DFT results

ScAlO3 perovskite (Pnma), Lu substituting for Sc, 1 in 8
functional: MACE-MPA-0 (machine-learned potential)
substitution energy: -0.52 eV

tetragonal RuMgO4 (I41/a, No. 88)
functional: PBEsol
net magnetic moment: 0.17 μB/atom

(10-10) hexagonal GaCuLa surface (P-62m, No. 189), 12.2 Å slab
functional: r2SCAN
theoretical band gap: 0.00 eV

trigonal AlInSbAs (P3m1, No. 156)
functional: HSE06
volume: 28.8 Å³/atom

CeP2 (P21/c)
functional: BEEF-vdW
largest spin moment on one atom: 0.579 μB

hexagonal Sn3Y5 (P63/mcm, No. 193), Sb incorporated on the Sn sublattice (Sb_Sn), sublattice concentration 1/12
functional: HSE12s
density of states within about 0.4 eV of the Fermi level: 0.519 states/eV per atom

monoclinic GaAlTi10 (C2/m, No. 12)
functional: WC
density of states within about 0.4 eV of the Fermi level: 1.309 states/eV per atom

niobium disulphide, P incorporated on the S sublattice (P_S) in a sheet, sublattice concentration 1/24
functional: HSE06
remark: doubtful: it includes the strain energy of another functional's geometry
substitution energy: 0.54 eV